DFT results

## P42/nmc ZrO2(101) on graphene
r²SCAN+rVV10 results
remark: this method missed its lab check
bulk-crystal DC dielectric constant of the film material in the thickness direction: 49.9
bulk high-frequency dielectric constant of the film material along the film normal: 5.11

## cubic SrF₂(111)/cubic NiAl(111)
r²SCAN+rVV10 results
remark: this method missed its lab check
bulk-crystal DC dielectric constant of the film material in the thickness direction: 6.49
bulk high-frequency dielectric constant of the film material along the film normal: 2.18